With r2SCAN ΔSCF on r2SCAN+rVV10 geometries, we obtain for a C atom (bonded to 3 H and C; 2.3 Å above the adsorbate-free surface's top heavy atom) of intact adsorbed GaEt3 on α-cristobalite SiO2(101) surface with 4.9 single silanol groups per nm² (adsorbed at a surface density of 0.61 × 10¹⁴ per cm²) (remark: its lab check passed, but had no case like this) a core-level C 1s binding energy (from the vacuum level of the adsorbate-free surface, calibrated to one measured line) of 290.00 eV.